{"compound": "AlN", "system": "thin (110)-oriented layer, thickness ≈ 11 Å, Ga substituted for the outermost Al", "method": "PW91", "E_vac − E_VBM [eV]": 5.92}
{"compound": "Al3GaSb4", "space_group": "P-43m", "method": "GGA-PBE", "highest Γ-point phonon frequency of the simulation cell [cm-1]": 318.9, "mixing enthalpy with respect to F-43m GaSb and F-43m AlSb [meV/atom]": 2.535}
{"compound": "Sn3ZnO4", "space_group": "#107", "system": "2D slab, thickness of 3 layers", "method": "r2SCAN+D3(BJ)", "energy of cleavage [J m-2]": 0.49}
{"compound": "AuLi2P", "space_group": "#194", "system": "(0001) slab, film 11.7 angstroms in thickness", "method": "r2SCAN+SOC", "DOS within ~0.2 eV of E_F [states/eV per atom]": 0.081}